Simulation summary

r2SCAN gives RuBi2O6 (space group C2/m) a min. Bi–1NN distance of 2.295 Å and a longest Bi bond length in the first coordination shell of 2.672 Å. PBEsol gives Ga4As3Bi (space group #215) ([001], [110] shear strain component = +3%) (remark: doubtful: the k-mesh, or the interpolation on it, may be too coarse) a min. Bi–1NN distance of 2.635 Å and a longest Bi bond length in the first coordination shell of 2.659 Å. r²SCAN+D3(BJ) gives BiS2 (space group #12) a min. Bi–1NN distance of 2.616 Å and a longest Bi bond length in the first coordination shell of 3.411 Å. r2SCAN predicts that low-temperature monoclinic BaBiO3 (space group #14) has a min. Bi–1NN distance of 2.132 Å and a longest Bi bond length in the first coordination shell of 2.305 Å. r²SCAN+D3(BJ) predicts that SnGeBi4Te8 (space group Cm) has a min. Bi–1NN distance of 3.043 Å and a longest Bi bond length in the first coordination shell of 3.283 Å.